Simulation summary

When MgPb3Se2Te2 (Cmmm) is calculated with r2SCAN, the calculated density is 7.293 g/cm^3, the average nearest-neighbor distance ⟨d_NN⟩ is 3.051 Å, the a is 8.780 Å, the unit cell dimension b is 12.59 Å, the lattice constant c is 4.362 Å and the ⟨d_NN⟩ (Pb site, 6-fold coordination) is 3.157 Å. We ran MS-PBEl on Fe3As (Pm-3n) and found that its V/N is 12.1 Å3/atom.